With PBEsol, we obtain for hexagonal intermetallic Sr₂AgPdAu₈ in P6̄m2 (2/2 superlattice) a calculated energy gap of 0.00 eV.

Calculations on tetragonal U₂AsPS₂ in P4/nmm (1/1 superlattice) with HSE06 yield a calculated energy gap of 0.00 eV.

Calculations on hexagonal MoN₂ (molybdenum dinitride) in P6̄m2 with PBEsol+DMFT yield a calculated energy gap of 1.16 eV.

Calculations on NaLiTi2S4 in P21/m (2 + 2 superlattice) with HISS yield a calculated energy gap of 0.00 eV.

With rVV10, we obtain for hexagonal zirconium iron selenide Zr₆FeSe₂ in P6̄2m a calculated energy gap of 0.00 eV.

Calculations on CuAgO3 in C2 (1 + 1 superlattice) with HLE17 yield a calculated energy gap of 0.31 eV.

With r2SCAN+SOC, we obtain for orthorhombic intermetallic HfZrAl in Amm2 (1/1 superlattice) a calculated energy gap of 0.00 eV.

With HSE06, we obtain for a nanosheet of MnSeTe (bilayer, parallel stacking, Se over Te) a calculated energy gap of 0.00 eV.